DFT results

Co5Si (space group Cmmm) by r²SCAN -> net magnetic moment 1.4 μB per atom
Ce3Pt4 (space group R-3) by r²SCAN -> net magnetic moment 0.4 μB per atom
tetragonal Cl6Tl2V (space group I4/mmm, no. 139) by r2SCAN+U+rVV10 -> net magnetic moment 0.1 μB per atom
CoPt5Sb (space group P4/mmm) by r²SCAN -> net magnetic moment 0.0 μB per atom
Ag2MgCoF6 (space group P21/c) by r2SCAN+U -> net magnetic moment 0.0 μB per atom
cubic Ag3CaFe4O12 (space group Im-3, no. 204) by r2SCAN+U -> net magnetic moment 0.0 μB per atom
monoclinic C6H18Cl4P2Re (space group P2_1/c, no. 14) by r2SCAN+rVV10 -> net magnetic moment 0.1 μB per atom
orthorhombic Co2EuGa8 (space group Pbam, no. 55) by r²SCAN -> net magnetic moment 0.0 μB per atom
tetragonal Ni15PdSb4 (space group P4/mmm, no. 123) by r²SCAN -> net magnetic moment 0.1 μB per atom
triclinic AgCa2O6W (space group P1, no. 1) by r²SCAN -> net magnetic moment 0.0 μB per atom
hexagonal AuLa5Sn3 (space group P6_3/mcm, no. 193) by r²SCAN -> net magnetic moment 0.2 μB per atom
LaFeZr2N4 (space group Cmcm) by r²SCAN -> net magnetic moment 0.0 μB per atom
rhombohedral CdCl6Na2Ni (space group R3, no. 146) by r2SCAN+U -> net magnetic moment 0.0 μB per atom
monoclinic GdGeKSe4 (space group P2_1, no. 4) by r2SCAN+rVV10 -> net magnetic moment 0.0 μB per atom
tetragonal Ge2Ni9V (space group P4/mmm, no. 123) by r²SCAN -> net magnetic moment 0.0 μB per atom
Co2VO3(PO4) (space group Cm) by r2SCAN+U -> net magnetic moment 0.5 μB per atom
orthorhombic C4FeY3 (space group Immm, no. 71) by r²SCAN -> net magnetic moment 0.0 μB per atom
orthorhombic AlInLa3 (space group Cmcm, no. 63) by r²SCAN -> net magnetic moment 0.0 μB per atom
monoclinic AgF6HgNi (space group C2/c, no. 15) by r2SCAN+U -> net magnetic moment 0.0 μB per atom
Cu3MnTe2S2 (space group Cmm2) by r²SCAN -> net magnetic moment 0.3 μB per atom
Ca5In2Sb (space group I4/mcm) by r²SCAN -> net magnetic moment 0.1 μB per atom
rhombohedral CeLa3Rb4Se8 (space group R-3m, no. 166) by r2SCAN+rVV10 -> net magnetic moment 0.1 μB per atom
UHSBr (space group R3m) by r2SCAN+rVV10 -> net magnetic moment 0.5 μB per atom
RaAm(PO4)2 (space group C2/c) by r²SCAN -> net magnetic moment 0.4 μB per atom